At the r2SCAN+rVV10 level, the reaction Sn-O + H2 → Sn-H + H-O of one molecule with one Sn-O bond in ZnSnO3 (amorphous) (at one 1.96 Å bond picked for a low product, with the attacked Sn bonded to 5 O, and the leaving O to 1 Sn and 2 Zn at angles of 110° and 112° to the bond, with the molecule beside it, before it reacts) (remark: a learned potential made the glass) shows a Sn(attacked)–O(leaving) distance of 1.97 Å, a r(Sn_attacked–H_mol) for the molecule's attacking atom of 2.94 Å, a H···H distance (attacking atom of the molecule to transferred atom) of 0.74 Å and a d(O_leaving–H_transferred) of 2.49 Å.